Simulation summary

SG4 gives ZrTaNbN (P4/nmm) (remark: doubtful: it includes the strain energy of another functional's geometry) a ZrNb<sub>2</sub>N–ZrTa<sub>2</sub>N mixing energy (P4/nmm endmembers as reference) of -2.424 meV per atom.